(0001) surface of LaF3, ligand transfer F* + ZrCl4 → Cl* + ZrFCl3, which hands Cl to a top La atom (originally bonded to 9 F), 1.33 nm² cell by r2SCAN+rVV10 => Bader charge of the reacting F at the TS -0.80 e, Bader charge of the reacting Zr at the TS 2.56 e, Bader charge of the reacting Cl at the TS -0.70 e